Calculated properties

With LC-ωPBE-D3(BJ)/SMD//B3LYP-D4, we obtain for aqueous-phase scission of the silicon–oxygen bond in Si(OH)3-OSi(OH)3 (a molecular model for SiO2) by HF (2 extra explicit H2O, [etchant] = 1 M, associative pathway) (remark: this method missed its lab check; the change with temperature is unreliable) a lg(k/s⁻¹) per bond from Eyring theory at 80 °C and c(etchant) = 1 mol/L of 2.2.